Calculated properties

## trigonal InAsCrO6 in P312
DFT (PBEsol) results
remark: doubtful: the cell and its end members may not have kept one structure
ΔH_mix relative to In2CrO6 (P-31m) and As2CrO6 (P-31m): -32.55 meV/atom